formula	case	method	remark	result
polar orthorhombic (Pca21) HfO2 with Sc on 6.25% of the cation sites and H on 3.12% of the anion sites	stress-free, one quasi-random Hf30Sc2O62H2 cell, uniform polarization reversal with oxygen crossing the cation planes, through Pbcm	r²SCAN+rVV10	-	mean anion travel with respect to the cation sublattice 0.700 angstrom; path-averaged Z* per anion -1.97 e
Sb migration along the Σ5 (210)[001] symmetric tilt grain boundary in fcc Ir	-	GGA-PBEsol	the same calculation in r2SCAN missed its lab check	ΔE_seg (reference: most stable solute site in bulk Ir, negative = segregation favored) -1.26 eV
aminated monoclinic HfO2(001), with 3.8 bridging NH2 and 3.8 bridging OH per nm², then modified (added HCl: 1.9 per nm²)	recoil ejection of Cl from the surface, Cl atom 0.96 Å below the topmost atom, with 2 Cl-Hf bonds to the surface, recoil along the outward surface normal, 1.06 nm² cell, 0 K	r²SCAN molecular dynamics	not checked against measurements	estimated outward translational energy of the desorbed Cl atom after a recoil of 7.359 eV 0.42 eV; estimated outward translational energy of the desorbed Cl atom after a recoil of 8.031 eV 1.13 eV
LaF3(0001)	ligand transfer F* + AlCl(CH3)2 → CH3* + AlFCl(CH3), which hands CH3 to a top La atom (originally bonded to 9 F; already with 1 CH3 in place of as many F), 1.33 nm² cell	HSE06-D3(BJ)//r²SCAN+rVV10	r2SCAN+rVV10 missed its lab check on barriers; a higher saddle may lie on the way; a lower path may exist; the ligand ends on another atom	Ea,overall (largest rise from any state to a later one, incl. desorption) 2.91 eV
SiH4 adsorbed on Si-terminated MnP-type RhSi(011) (axes b < a < c) precovered with 12.6 Si per nm²	1.58 nm² cell	RPBE//rev-vdW-DF2	the same calculation in rev-vdW-DF2 missed its lab check on clean surfaces; the search may have missed a lower arrangement of the layer; it binds differently on the clean surface	ΔE_ads relative to the clean surface (positive = weaker adsorption) -0.01 eV
non-crystalline In–Ga–Zn oxide with [In]:[Ga]:[Zn] = 1:3:2	O atom (bonded to 1 Ga and 2 Zn; 2.77 Å from the defect) at an O vacancy holding two H (charge 0; as two H on metals; the missing O was bonded to 2 Ga and 2 Zn; nearest metals Zn at 1.9 Å, Ga at 2.0 Å, Ga at 2.1 Å, Zn at 2.4 Å and Zn at 3.4 Å)	r²SCAN	such values missed their lab check; a learned potential made the glass	¹⁷O quadrupolar coupling constant C_Q 4.16 MHz; electric field gradient asymmetry parameter 0.79
Si	Bi–vacancy pair (Bi_Si–V_Si), charge 0, spin 1/2, about Cs symmetry, nucleus: Si with 4 Si at 2.36 Å, 3.84 Å from the atom with the most spin, mean of 2 alike	PBEsol on HSE06 geometries	the ground state is unsure; may be spin-contaminated	spin density integrated over the atom's Voronoi cell 0.022 electrons
a-InGaO (In:Ga = 1:5)	Ga atom (bonded to 4 O and 1 H; to 4 O without the defect; 2.11 Å from the defect) at an O vacancy holding one H (charge -1; as H on metal; the missing O was bonded to 1 In and 2 Ga; nearest metals Ga at 1.3 Å, Ga at 1.8 Å, In at 2.4 Å, Ga at 3.1 Å and Ga at 3.6 Å)	HSE06 on r²SCAN geometries	such values missed their lab check; a learned potential made the glass; the structure isn't a minimum in HSE06; it may ionize in a larger cell; metals trap two of the electrons, and in HSE06 such forms are almost never as stable as charge +1	⁷¹Ga quadrupolar coupling constant C_Q -18.1 MHz
HF attack on a Ge(SiH3)(OH)2-SiH3 cluster representing SiGe with Ge–Si bond rupture in aqueous medium	plus 6 explicit H2O, etchant conc. 1 M, proceeding directly with no adduct on a path other than the lowest found	PBE0-D3(BJ)/SMD//B3LYP-D4	this method missed its lab check; ωB97M-V's barriers for Ge and SiGe are far above those from measured etch rates	activation free energy at 25 °C (largest rise from the reactants or any earlier minimum) 146.0 kJ/mol
MgO	Pd substituting for Mg (Pd_Mg), total magnetic moment 1 μB for q = +1 and 2 μB for q = 0	DD-r²SCAN	-	ΔQ (+1/0) 1.48 amu^½ Å; maximum atomic displacement between charge states +1 and 0 0.16 angstrom
GaAs	O interstitial (O_i), charge -2, Td symmetry, atom: the defect's O, with 4 Ga as neighbours	r²SCAN	-	maximum eigenvalue of the atom's 3×3 on-site Hessian block (all other atoms frozen) 8.45 eV/Å²; intermediate principal value of the onsite force-constant tensor Φii (all other atoms clamped) 8.40 eV/Å²; minimum principal value of the onsite force-constant tensor Φii (all other atoms clamped) 8.38 eV/Å²
planar-constrained hexagonal h-GaN with 4.17% of the cations replaced by Li and 8.33% by Hf	fully relaxed, single Ga42Hf4Li2N48 SQS	GGA-PBEsol	not checked against measurements	total energy relative to the wurtzite structure 346.8 meV per formula unit